DFT results

Task: estimate the r²SCAN result for silica with a Pd₃Os metal gate (remark: a learned potential made the glass).
Answer: effective workfunction Φ_eff 4.607 eV, work function of the metal surface exposed by separating the interface 4.730 eV and W_sep (unrelaxed) 0.465 J m⁻²